Calculated properties

- Cu2Ag3(110) slab (P4mm), film thickness 8.1 Å: r²SCAN+D3(BJ)+SOC (remark: doubtful: it includes the strain energy of another functional's geometry) surface energy 1.58 J/m²